Simulation summary

Calculations on a Ti-for-Si substitution next to a F interstitial in 4H-SiC (4H polytype, charge +1, on the Si site with 4 C at 1.88 to 1.89 Å) with r2SCAN (remark: such values missed their lab check) yield an initial-state Si 2p binding-energy shift from the perfect crystal (one atom 3.3 Å from the defect's centre) of 0.30 eV, an initial-state C 1s binding-energy shift from the perfect crystal (mean over 3 atoms 3.6 Å from the defect's centre) of 0.46 eV and an initial-state Si 2p binding-energy shift from the perfect crystal (one atom 5.0 Å from the defect's centre) of 0.71 eV.